[HSE06-D3(BJ)] amorphous SiO₂ with 4.1 OH/nm², band of the O-H stretch of OH bonded to Si (2 modes per cell), lateral cell size 1.5 nm² (remark: one small patch, and a learned potential made the glass): mean length of the stretching bonds = 0.957 Å
[GGA-PBEsol] otherwise H-covered Si(001)-2×1, band of the Ge-Si stretch of SiH3 bonded to Ge (2 modes per cell) at the reacting site after the step Si2H6(g) → SiH3* + SiH3* (at the two atoms of one dimer (bare Ge and bare Ge)), 2.4 nm² cell (remark: the product may have lower forms): mean length of the stretching bonds = 2.375 Å